DFT results

Crystal & Symmetry & Functional & Interband contribution to ε$_{2}$ at 3 eV & Interband contribution to ε$_{2}$ at 5 eV \\
\hline
Ga$_{7}$Sr & No. 12 & DFT (r2SCAN) & 19 & 3.8 \\
Bi$_{3}$NiSr & No. 31 & r2SCAN+rVV10 & 13 & 6.5 \\